Computed values

Q: What does r2SCAN0 give for Ca6HfSe6S2 (I4/mmm) (remark: doubtful: it includes the strain energy of another functional's geometry)?
A: The energy of mixing from Ca6HfS8 and Ca6HfSe8 in the Fm-3m structure is 8.003 meV/atom.

Task: estimate the DFT (r2SCAN) result for the (010) surface of Ti3Cu2Al4 (C2/m) (8.5 Å film).
Answer: calculated band gap 0.00 eV

Q: What does hybrid DFT (HSE06) give for a substitutional Cl impurity at the Se site (Cl_Se) (site 2 of 2) in platinum selenide (Pt3Se4) (R-3m) (1-in-16 replacement)?
A: The density of states within about 0.4 eV of the Fermi level is 0.244 states/eV per atom.

Task: estimate the TM result for Ag substituting for Cd in CdZn2Se3 (I-4m2) (1 in 5) (remark: doubtful: the moment doesn't fit the electron count, so bands are partly filled on this k-mesh).
Answer: calculated widest gap near the Fermi level 1.003 eV and calculated gap between filled and empty levels 0.000 eV

Q: What does vdW-DF2 give for a substitutional Ta impurity at the Zr site (Ta_Zr) in ordered Zr0.5Ti0.5Se2 (P2/m) (1-in-4 replacement)?
A: The substitution energy is 1.86 eV.

Q: What does HSE06+D3(BJ) give for a substitutional Ga impurity at the Hf site (Ga_Hf) in hafnium sulfide (HfS3) (P21/m) (1-in-8 replacement) (remark: doubtful: it includes the strain energy of another functional's geometry)?
A: The substitution energy is 5.43 eV.

Q: What does DFT-PBEsol give for a neutral Zn vacancy (site 2 of 3) in ScAu4Zn3 (P4/mmm) (32-atom cell, from the pure elements)?
A: The formation energy is 1.11 eV.

Task: estimate the hybrid DFT (HSE06) result for a (100)-oriented intermetallic WCo3 surface (I4/mmm) (3.6 Å slab) (remark: doubtful).
Answer: work function 4.39 eV

Q: What does hybrid DFT (HSE06) give for a substitutional Te impurity at the As site (Te_As) (site 1 of 2) in ordered AlP0.5As0.5 (C222) (1-in-12 replacement)?
A: The calculated widest gap near the Fermi level is 2.086 eV and the calculated gap between filled and empty levels is 0.000 eV.

Task: estimate the OFR2 result for a (10-10)-oriented intermetallic Zr3Co2PdAl3 surface (P-62m) (18.0 Å slab).
Answer: work function 3.76 eV

Task: estimate the SOGGA result for a substitutional Zr impurity at the La site (Zr_La) (20-fold site) in intermetallic La3Pt8Ni (R-3m) (1-in-12 replacement).
Answer: density of states within about 0.4 eV of the Fermi level 0.695 states/eV per atom

Task: estimate the hybrid DFT (HSE06) result for a (110)-oriented intermetallic Ta3VW4 surface (P4/mmm) (6.7 Å slab).
Answer: calculated band gap 0.00 eV

Q: What does DFT-PBEsol give for a substitutional Sc impurity at the Nb site (Sc_Nb) (3-fold site) in niobium gallium carbide (Nb3GaC2) (P63/mmc) (1-in-24 replacement)?
A: The density of states within about 0.4 eV of the Fermi level is 0.327 states/eV per atom.

Task: estimate the HSE12s result for a substitutional Pd impurity at the Si site (Pd_Si) (9-fold site) in niobium silicide (Nb5Si3) (Fmmm) (1-in-12 replacement).
Answer: density of states within about 0.4 eV of the Fermi level 0.292 states/eV per atom

Task: estimate the TASK result for a (110)-oriented ordered GaAs0.5Sb0.5 surface (I-42d) (8.4 Å slab).
Answer: electron affinity 3.43 eV

Task: estimate the DFT-PBEsol result for CdGaAsS (R3m).
Answer: elastic Debye temperature 279.2 K

Q: What does hybrid DFT (HSE06) give for the (100) face of lead cadmium telluride (PbCd4Te5) (Imm2) (4.6 Å slab)?
A: The electron affinity is 3.18 eV.

Task: estimate the DFT (r2SCAN) result for the (100) face of tantalum nitride (Ta4N5) (I4/m) (3.4 Å slab).
Answer: work function 3.02 eV

Task: estimate the DFT (LDA) result for intermetallic Ba8Ir4Cu3Au (R3m).
Answer: density of states within about 0.4 eV of the Fermi level 0.638 states/eV per atom

Q: What does HISS give for a (001)-oriented intermetallic Ca4IrCu surface (C2/c) (5.3 Å slab) (remark: doubtful)?
A: The density of states within about 0.2 eV of the Fermi level is 0.456 states/eV per atom.

Q: What does hybrid DFT (HSE06) give for intermetallic Pt7Sn (Fm-3m)?
A: The density of states within about 0.4 eV of the Fermi level is 0.762 states/eV per atom.

Task: estimate the SevenNet-0 (machine-learned potential) result for the (100) surface of La2Sc2BiSb (I4mm) (6.8 Å film).
Answer: surface energy 0.70 J/m²

Q: What does hybrid DFT (HSE06) give for a neutral vacancy on the Ga sublattice (V_Ga) (site 2 of 5) in Ga5Al2As2Sb5 (P1) (28-site supercell, all Δμ = 0 relative to the elemental phases) (remark: doubtful: it includes the strain energy of another functional's geometry)?
A: The formation energy is 3.43 eV.

Q: What does r2SCAN+D3(BJ)-ATM+SOC give for a substitutional Ag impurity at the Au site (Ag_Au) (next to 12 Au) in intermetallic RhAu7 (Fm-3m) (1-in-28 replacement)?
A: The density of states within about 0.4 eV of the Fermi level is 0.555 states/eV per atom.

Task: estimate the DFT (r2SCAN) result for intermetallic Zr2Pd9Al (P4/mmm).
Answer: density of states within about 0.4 eV of the Fermi level 0.300 states/eV per atom

Task: estimate the WC result for intermetallic TiPd4 (I4/m).
Answer: density of states within about 0.2 eV of the Fermi level 1.008 states/eV per atom

Q: What does DFT (r2SCAN) give for a substitutional Al impurity at the Ni site (Al_Ni) in intermetallic FePt2Ni (P4/mmm) (1-in-8 replacement)?
A: The density of states within about 0.4 eV of the Fermi level is 0.652 states/eV per atom, the spin polarisation near the Fermi level is -61.05 %, the net spin moment of the cell is 39.56 μB and the largest spin moment on one atom is 3.500 μB.

Q: What does DFT-PBEsol give for the (110) surface of TaRuAu (I4mm) (9.3 Å film)?
A: The surface energy is 2.14 J/m².

Task: estimate the hybrid DFT (HSE06) result for magnesium nickel rhodium phosphide (Mg5NiRh5P) (C2/m) (pair in the middle configuration) (remark: doubtful: it includes the strain energy of another functional's geometry).
Answer: interaction energy of the pair (negative for attraction) -0.020 eV

Task: estimate the MACE-MPA-0 (machine-learned potential) result for intermetallic VPd2Ag (P4/mmm).
Answer: shear modulus (Hill average) 46.74 GPa, Young's modulus (Hill average) 125.0 GPa, elastic constant C11 222.0 GPa, elastic constant C12 58.79 GPa, elastic constant C13 101.1 GPa and elastic constant C33 183.6 GPa

Task: estimate the r2SCAN+D3(BJ)-ATM result for K3InBr4 (I4/mmm).
Answer: mean electron effective mass 0.41 electron masses

Task: estimate the DFT (r2SCAN) result for B substituting for C (next to 2 Hf, 3 Ta and 1 V) in HfTa4VC4 (P2/m) (1 in 16).
Answer: lattice constant a 5.428 Å, lattice constant b 3.141 Å, lattice constant c 7.639 Å, mean distance from the doped site to its 6 nearest neighbours 2.230 Å and change in volume per atom 0.462 %